DFT results

## amorphous SiO2 with 4.1 OH per nm², reaction [C2H3O2]* + CoCp(CO)2 → [C2H3O2]Co(C5H5)(CO)* + CO (CoCp(CO)2 = dicarbonyl(cyclopentadienyl)cobalt) at a full inhibitor layer of acetic acid (bound by AcOH + OH* → C2H3O2* + H2O; 3.4 per nm²), less one molecule per cell,, 1.45 nm² cell
HSE06-D3(BJ)//r2SCAN+rVV10 results
remark: not checked against measurements; an unconfirmed saddle; its electronic state is in doubt; one patch of a glass that a learned potential made; the slab has a lower form
E_TS relative to the separated reactants: 1.02 eV
activation barrier from the adsorbed state: 1.69 eV

## clean (111) surface of copper, reaction [C4H9S]* + Ru(EtCp)(NC4H4) → EtCp* + [C4H9S]Ru(NC4H4) (Ru(EtCp)(NC4H4) = (ethylcyclopentadienyl)(pyrrolyl)ruthenium) at a full inhibitor layer of butanethiol (bound by BuSH → C4H9S* + ½ H2; 6.1 per nm²), less one molecule per cell,, 1.48 nm² cell
r2SCAN+rVV10 results
remark: not checked against measurements; an inhibitor lifts off the surface, over an unknown barrier; an unconfirmed saddle; includes a rearrangement of the surface; the top may be a constrained point on the way into the layer
E_TS relative to the separated reactants: 2.02 eV
activation barrier from the adsorbed state: 2.64 eV

## Si(100)-(2×1), with one H on each dimer atom, reaction MoO2(acac)2 → MoO2(acac)* + acac* (opening one of the surface's Si-Si bonds; MoO2(acac)2 = bis(acetylacetonato)dioxomolybdenum), 2.36 nm² cell, gas at 10 Pa
transition-state theory on rev-vdW-DF2//r2SCAN+rVV10 results
remark: this method missed its lab check on sticking probabilities; a higher saddle may lie on the way; an unconfirmed saddle; with estimated vibrations
common logarithm of the forward reaction rate coefficient (per second, from the adsorbed state) at 250 °C: -4.1

## wurtzite-structure (B4) CoO(0001) with 5.7 bridging OH per nm², standing in for the native oxide of cobalt, reaction Ru(tmm)(CO)3 → Ru(tmm)(CO)2* + CO (Ru(tmm)(CO)3 = tricarbonyl(trimethylenemethane)ruthenium) at a full inhibitor layer of butylphosphonic acid (bound by BuPO3H2 → PC4H10O3* + H*; 2.8 per nm²), 1.40 nm² cell
rev-vdW-DF2//r2SCAN+rVV10 results
remark: not checked against measurements; this method nearly closes the oxide's gap
E_TS relative to the separated reactants: 1.84 eV
activation barrier from the adsorbed state: 2.36 eV
TS energy on the inhibited surface relative to that on the uninhibited surface, each at its best site: 0.93 eV

## clean (110) surface of tungsten, full inhibitor layer of butanethiol (bound by BuSH → C4H9S* + ½ H2), 1.48 nm² cell, 6.1 molecules per nm²
r2SCAN+rVV10 results
vacuum level relative to the Fermi level, E_vac − E_F: 2.52 eV

## clean TiN(100), inhibitor layer of p-toluidine (bound by toluidine → C7H8N* + ½ H2), 1.78 nm² cell, 0.6 molecules per nm²
r2SCAN+rVV10 results
vacuum level relative to the Fermi level, E_vac − E_F: 3.02 eV

## clean (0001) surface of ruthenium, reaction [C12H28NSi]* + HfCl4 → Cl* + [C12H28NSi]HfCl3* at a full inhibitor layer of (dimethylamino)dimethyl(octyl)silane (bound by SiMe2(nOct)(NMe2) → SiC12H28N* + ½ H2; 1.9 per nm²), 1.57 nm² cell
rev-vdW-DF2//r2SCAN+rVV10 results
remark: not checked against measurements; an unconfirmed saddle
E_TS relative to the separated reactants: 0.61 eV
activation barrier from the adsorbed state: 1.11 eV

## a-WO3 surface (4.1 OH nm⁻²) representing the native oxide of tungsten, tricarbonyl(cycloheptatriene)molybdenum adsorbed, 1.46 nm² cell
r2SCAN+rVV10 results
remark: one patch of a glass that a learned potential made
change in the cell's dipole moment on adsorption (positive if its positive end points outward): 0.49 e Å
ΔZPE for adsorption: 0.03 eV
entropy change upon adsorption within the harmonic approximation, T = 250 °C, p = 1 bar: -197 J/(mol K)